{"compound": "bixbyite Sc2O3", "system": "Mg_{Sc}–Si_{Sc} pair", "method": "PBE0", "pair binding energy (positive means attraction) for Mg_{Sc}⁰ + Si_{Sc}⁺ → (Mg_{Sc}-Si_{Sc})⁺ [eV]": 0.62, "pair binding energy (positive means attraction) for Mg_{Sc}⁻ + Si_{Sc}⁺ → (Mg_{Sc}-Si_{Sc})⁰ [eV]": 0.27, "pair binding energy (positive means attraction) for Mg_{Sc}⁻ + Si_{Sc}⁻ → (Mg_{Sc}-Si_{Sc})²⁻ [eV]": -0.07}
{"compound": "Bi2Se2S", "space_group": "Pnma", "system": "Bi vacancy, site 4c at 0.01 0.25 0.17", "method": "r²SCAN+rVV10 with HSE06 band edges", "(3+/+) thermodynamic transition level above the valence band edge [eV]": 0.42, "(3+/+) thermodynamic transition level below the conduction band edge [eV]": 1.11, "(+/3−) thermodynamic transition level above the valence band edge [eV]": 0.74, "(+/3−) thermodynamic transition level below the conduction band edge [eV]": 0.79}
{"compound": "rhombohedral Ba2BiSbO6", "system": "F_{O}", "method": "DFT-HSE06", "(+/−) thermodynamic transition level above the valence band edge [eV]": 2.38, "(+/−) thermodynamic transition level below the conduction band edge [eV]": 0.49}
{"compound": "Mo(Se1−xTex)2 (x = 0.6335)", "space_group": "P63/mmc, #194", "system": "random solid solution", "method": "r²SCAN+rVV10", "formation energy from the elements [eV per atom]": -0.46}
{"compound": "m-HfO2", "system": "Nb_{Hf}–V_{Hf} pair", "method": "DFT-r2SCAN", "remark": "Nb_Hf–v_Hf(-4) may not be converged; Nb_Hf–v_Hf(-5) may not be converged; Nb_Hf–v_Hf can rearrange into a lower defect; at or just beyond a band edge in HSE06", "(4−/5−) thermodynamic transition level above the valence band edge [eV]": 4.89}
{"compound": "monoclinic Y2Rh2In3", "space_group": "C2/m, #12", "system": "(010)-oriented surface, Y2Rh2In3 termination above Y2Rh2In3", "method": "DFT-r2SCAN", "work function Φ [eV]": 3.98}
{"compound": "wurtzite CdTe", "space_group": "P63mc, #186", "system": "F_{Te}", "method": "r²SCAN+rVV10 with HSE06 band edges", "(+/−) thermodynamic transition level above the valence band edge [eV]": 1.15, "(+/−) thermodynamic transition level below the conduction band edge [eV]": 0.46}
{"compound": "orthorhombic ordered K0.75Li0.25Si", "space_group": "Pnma, #62", "system": "(001)-oriented surface, 2 K termination above KSi", "method": "DFT-r2SCAN", "surface energy σ [J/m^2]": 0.27}
{"compound": "tetragonal ordered Cd0.5Zn0.5Se", "space_group": "I-42d, #122", "system": "Se_{Zn}", "method": "DFT-HSE06", "remark": "further charges may be stable", "(2+/+) thermodynamic transition level above the valence band edge [eV]": 0.22, "(2+/+) thermodynamic transition level below the conduction band edge [eV]": 1.68, "(+/0) thermodynamic transition level above the valence band edge [eV]": 0.53, "(+/0) thermodynamic transition level below the conduction band edge [eV]": 1.37, "(0/2−) thermodynamic transition level above the valence band edge [eV]": 1.84, "(0/2−) thermodynamic transition level below the conduction band edge [eV]": 0.06}
{"compound": "rhombohedral Ag3NSeO3", "space_group": "R3c, #161", "system": "N_{O}", "method": "DFT-HSE06", "(0/−) thermodynamic transition level above the valence band edge [eV]": 0.90, "(0/−) thermodynamic transition level below the conduction band edge [eV]": 0.95}
{"compound": "Ti0.7Mn2.3AlC", "space_group": "Pm-3m, #221", "system": "random solid solution", "method": "DFT-r2SCAN", "mixing energy per atom (ΔE_mix) [meV atom⁻¹]": 17.4, "Ω (regular solution model) [eV per shared site]": 0.162, "mass density [g/cm3]": 5.10, "relative volume of mixing ΔV_mix/V_Vegard [%]": 0.7}
{"compound": "D022 Pd3In", "system": "(001)-oriented surface, 2 Pd termination above PdIn", "method": "DFT-r2SCAN", "work function Φ [eV]": 4.86}